Computed values

With MS1, we obtain for Pt substituting for Ir in VIrAl2 (Fm-3m) (1 in 8) a density of states within about 0.4 eV of the Fermi level of 0.366 states/eV per atom, a spin polarisation near the Fermi level of 40.02 %, a net spin moment of the cell of 22.88 μB and a largest spin moment on one atom of 2.338 μB.

With rVV10, we obtain for Cr_Ti^0 in Ti3CrTe8 (R-3m) (24 atoms per supercell) a density of states within about 0.4 eV of the Fermi level of 0.491 states/eV per atom, a spin polarisation near the Fermi level of 21.98 %, a net spin moment of the cell of 7.692 μB and a largest spin moment on one atom of 2.784 μB.

With r2SCAN+SOC, we obtain for V_La^0 (10-fold site) in La2Cu2P3 (P-1) (28 atoms per supercell) a density of states within about 0.4 eV of the Fermi level of 0.436 states/eV per atom.

With HISS, we obtain for V_Fe^0 (site 4 of 4) in Fe13Si3 (Pm-3m) (32 atoms per supercell) a density of states within about 0.4 eV of the Fermi level of 0.246 states/eV per atom, a spin polarisation near the Fermi level of -8.46 %, a net spin moment of the cell of 66.41 μB and a largest spin moment on one atom of 3.161 μB.

With SOGGA, we obtain for distorted 1T-NbTe2 a density of states within about 0.4 eV of the Fermi level of 0.463 states/eV per atom.

Calculations on Co_Rh^0 (next to 2 Co and 10 Rh) in Rh7Co (Fm-3m) (32 atoms per supercell) with DFT (PBEsol) (remark: not the ground state) yield a density of states within about 0.4 eV of the Fermi level of 1.383 states/eV per atom, a spin polarisation near the Fermi level of -0.87 % and a largest spin moment on one atom of 1.884 μB.

With DFT (r2SCAN), we obtain for CrB-type ScSi a density of states within about 0.4 eV of the Fermi level of 0.487 states/eV per atom.

Calculations on Rh5AuIn4 (P4/mmm) with DFT (PBEsol) yield a density of states within about 0.4 eV of the Fermi level of 0.557 states/eV per atom.

With HISS, we obtain for Fe8Ga (I4/mmm) a density of states within about 0.4 eV of the Fermi level of 0.318 states/eV per atom, a spin polarisation near the Fermi level of -36.91 % and a largest spin moment on one atom of 3.023 μB.

With DFT (r2SCAN), we obtain for Si_Ge in Ni5Ge3 (P63/mcm) (1/12 substitution) a density of states within about 0.4 eV of the Fermi level of 0.386 states/eV per atom.

Calculations on Ru4Ir (R-3m) with r2SCAN+SOC yield a density of states within about 0.4 eV of the Fermi level of 0.963 states/eV per atom.

Calculations on V_Sr^0 in Sr2Ir4ZnSn3 (P-4m2) (30 atoms per supercell) with mTASK yield a density of states within about 0.4 eV of the Fermi level of 0.349 states/eV per atom.

With DFT (r2SCAN), we obtain for Pt4Pd3Ni (C2/m) a density of states within about 0.4 eV of the Fermi level of 1.206 states/eV per atom, a spin polarisation near the Fermi level of -21.01 % and a largest spin moment on one atom of 1.172 μB.

With r2SCAN+rVV10, we obtain for Mo_Nb^0 (site 2 of 2) in ZrNb2MoS8 (P3m1) (36 atoms per supercell) (remark: doubtful) a density of states within about 0.4 eV of the Fermi level of 0.337 states/eV per atom, a net spin moment of the cell of 3.072 μB and a largest spin moment on one atom of 0.527 μB.

With SOGGA, we obtain for La2Cu3Si (P63/mmc) a density of states within about 0.4 eV of the Fermi level of 0.459 states/eV per atom.

With DFT-LDA, we obtain for CsUAgSe3 (Cmcm) a density of states within about 0.4 eV of the Fermi level of 1.123 states/eV per atom, a spin polarisation near the Fermi level of 98.65 % and a largest spin moment on one atom of 1.912 μB.

With HISS, we obtain for Ga_Zn in Ba2CuZnO4 (P4/mmm) (1/4 substitution) (remark: doubtful) a density of states within about 0.4 eV of the Fermi level of 0.103 states/eV per atom.

Calculations on WNi3 (I4/mmm) with BEEF-vdW yield a density of states within about 0.4 eV of the Fermi level of 0.693 states/eV per atom.

With hybrid DFT (HSE06), we obtain for Li substituting for Au in SrMgAu2Ge2 (C2/m) (1 in 8) (remark: doubtful) a density of states within about 0.4 eV of the Fermi level of 0.340 states/eV per atom.

With SCAN+rVV10, we obtain for Cr substituting for Mn in YMn2Si2 (I4/mmm) (1 in 10) a density of states within about 0.4 eV of the Fermi level of 0.517 states/eV per atom, a spin polarisation near the Fermi level of -29.93 %, a net spin moment of the cell of 21.44 μB and a largest spin moment on one atom of 2.410 μB.

Calculations on Ca2ScMoO6 (C2/m) with optB88-vdW+U yield a density of states within about 0.4 eV of the Fermi level of 0.011 states/eV per atom and a largest spin moment on one atom of 0.854 μB.

With v2-sregTM, we obtain for Fe2CuAl3 (P4/mmm) a density of states within about 0.4 eV of the Fermi level of 0.825 states/eV per atom and a largest spin moment on one atom of 0.026 μB.

Calculations on Lu_Sc in La3Sc2Ge3 (P63/mcm) (1/8 substitution) with r2SCAN+SOC yield a density of states within about 0.4 eV of the Fermi level of 0.964 states/eV per atom.

With MS-PBEl, we obtain for Pt3In7 (Im-3m) a density of states within about 0.4 eV of the Fermi level of 0.251 states/eV per atom.